TiTaGe2 (010) [Amm2] (film 8.9 angstroms in thickness) was studied in DFT (LDA), where its avg. NN distance r_NN equals 2.608 angstrom, its vertical distance between the film's topmost and bottommost nuclei equals 7.238 angstrom and its minimum atomic pair distance r_min equals 2.558 angstrom. A free-standing 2D crystal of ordered Sb2Se1.5Te1.5 [C2/m] (layer number N = 1) was studied in HSE06+D3(BJ), where its computed minimum vertical band gap equals 1.225 eV.